Calculated properties

Q: What does transition-state theory on rev-vdW-DF2//r2SCAN+rVV10 (no better than guessing on published processes) give for the initial uptake of (cyclopentadienyl)tris(dimethylamido)hafnium after the inhibitor thiophene (100 Pa; a layer with a one-molecule gap in each cell wherever it stays) on clean (0001) surface of ruthenium in comparison with amorphous HfO2 bearing 6.7 OH per square nanometer (gas-phase precursor at a pressure of 10 Pa) (remark: this method missed its lab check on sticking probabilities; first steps on ideal surfaces, not a film's selectivity; one patch of a glass that a learned potential made; this approach missed its lab check on selectivity; uptake on Ru(0001) may be too high)?
A: The log10 of the uptake rate on Ru(0001) over that on HfO2 (150 °C) is -2.6, the log10 of the uptake rate on Ru(0001) over that on HfO2 (250 °C) is -4.2 and the log10 of the uptake rate on Ru(0001) over that on HfO2 (350 °C) is -4.9.

Task: estimate the HSE06 on r2SCAN geometries result for interstitial H (charge 0; as H on metal; nearest metals Zn at 2.0 Å, Ga at 2.1 Å, Ga at 2.6 Å, Ga at 2.9 Å and Ga at 3.2 Å) in amorphous 1:4:1 indium-gallium-zinc oxide (remark: not checked against measurements; a learned potential made the glass; this form is never the stable one in HSE06).
Answer: standard deviation of the whole ESR pattern from In, Ga and H hyperfine splittings 21.3 mT, standard deviation of the whole ESR pattern from In, Ga and H hyperfine splittings (without the nucleus that adds most) 4.3 mT and participation ratio of the spin (as a share of a cell of about 170 atoms) 0.022

Task: estimate the transition-state theory on r2SCAN+rVV10 (no better than guessing on published processes) result for the initial uptake of bis(ethylcyclopentadienyl)ruthenium after the inhibitor pivalic acid (100 Pa; a full layer wherever it stays) on clean Cu(111) vs. methylated amorphous SiO2 as a proxy for SiOCH, with Si-CH3 and OH densities of 2.8 and 1.4 nm⁻² (gas-phase precursor at a pressure of 10 Pa) (remark: this method missed its lab check on sticking probabilities; first steps on ideal surfaces, not a film's selectivity; one patch of a glass that a learned potential made; the limits are for a further step that takes 1 s or no time; the slab may have a lower form; this approach missed its lab check on selectivity; uptake on Cu(111) is rough; uptake on SiOCH may be too high).
Answer: lower limit of log10 of the uptake rate on Cu(111) over that on SiOCH (150 °C) -2.1 and upper limit of log10 of the uptake rate on Cu(111) over that on SiOCH (150 °C) 1.9

Q: What does HSE06-D3(BJ)//r2SCAN+rVV10 with a CCSD(T) cluster correction give for the etch step (*O)3Zr(OH) + HF(g) + H2O(g) → (*O)3ZrF + H2O(g) + H2O(g) (HF replacing OH, with H2O as the proton's relay; Zr in place of the reacting Si atom) on hydroxylated (101) face of α-cristobalite (SiO2) bearing 4.9 Q³ silanols per nm² (computational cell spanning 1.63 nm² in the surface plane) (remark: r2SCAN+rVV10 missed its lab check on barriers; a barrierless path may exist; a higher saddle may lie on the way; the saddle covers only a later part of the step; the saddle may be that of another motion)?
A: The activation barrier (from the start of the path) is 0.58 eV, the transition-state energy (relative to the separated reactants) is -1.48 eV and the overall barrier (largest rise from any state to a later one, desorption included) is 1.58 eV.

Task: estimate the PBE0-D3(BJ)//ωB97X-D3(BJ) result for the gas-phase dissociative electron attachment e⁻ + acnac → CH3NCCHC(O)CH3⁻ + CH3 (parent molecule: the neutral radical of the 4-methylamino-3-penten-2-onato ligand) (remark: not checked against measurements).
Answer: thermochemical threshold energy at 0 K 1.27 eV

Q: What does transition-state theory on r2SCAN+rVV10 give for the reaction aniline → NHPh* + H* (by N-H scission) on hydroxylated (-111) surface of monoclinic ZrO2, with 4.5 bridging OH groups per nm² (at a gas pressure of 10 Pa, in a 1.33 nm² simulation cell) (remark: this method missed its lab check on sticking probabilities; includes a rearrangement of the surface; the product can fall back, so it assumes a further step that takes 1 s; with estimated vibrations)?
A: The log10 of the net rate per site in s⁻¹, ignoring competing reactions (150 °C) is -9.0, the log10 of the net rate per site in s⁻¹, ignoring competing reactions (250 °C) is -7.4, the log10 of the net rate per site in s⁻¹, ignoring competing reactions (350 °C) is -7.6 and the log10 of the net rate per site in s⁻¹, ignoring competing reactions (450 °C) is -8.5.

Task: estimate the scalar-relativistic Hartree-Fock result for an isolated pair of neutral N and Kr atoms (lowest electronic state found, spin-unrestricted) (remark: unlike r2SCAN's).
Answer: net number of unpaired spins (0.3 Å apart) 3 and net number of unpaired spins (0.35 Å apart) 3

Q: What does ωB97M-V//ωB97X-D3(BJ) give for the gas-phase dissociation MoMeF5⁻ → MoMeF4 + F⁻ (remark: not checked against measurements)?
A: The dissociation energy at 0 K is 3.46 eV.

Q: What does PBEsol + Boltzmann transport with a constant mean free path give for L12 ScPt3 (Pm-3m) (r2SCAN lattice parameters and atomic positions) (remark: the same calculation in r2SCAN missed its lab check)?
A: The ordinary weak-field Hall coefficient at 295 K (negative if electron-like) is 2.72 ×10⁻¹⁰ m³/C.

Task: estimate the optB88-vdW//r2SCAN+rVV10 result for MoO2Cl2 adsorbed on a full inhibitor layer of butanal (bound by butanal → C4H7O* + ½ H2; 3.8 per nm²), less one molecule per cell, on bare Ru(0001) surface (cell footprint 1.57 nm²) (remark: not checked against measurements).
Answer: molecular adsorption energy (negative if bound) -2.78 eV

Q: What does a collision-limit estimate on CCSD(T)//PBE0-D3(BJ) give for the gas-phase reaction ZrCl3(OMe) → ZrCl3 + OMe (remark: not checked against measurements)?
A: The log10 of an upper bound on the high-pressure rate constant in s⁻¹ (200 °C) is -35.6, the log10 of an upper bound on the high-pressure rate constant in s⁻¹ (300 °C) is -26.1 and the log10 of an upper bound on the high-pressure rate constant in s⁻¹ (400 °C) is -19.5.

Q: What does LAK on r2SCAN geometries give for an O atom (bonded to 2 In and 2 Ga; 3.10 Å from the defect) at an O vacancy (charge 0; the missing O was bonded to 1 Ga and 3 Zn; nearest metals Zn at 1.7 Å, Zn at 1.8 Å, Ga at 1.8 Å, Zn at 2.6 Å and In at 3.4 Å) in amorphous InGaZnO4 (remark: such values missed their lab check; a learned potential made the glass)?
A: The quadrupole coupling C_Q of ¹⁷O is -3.14 MHz.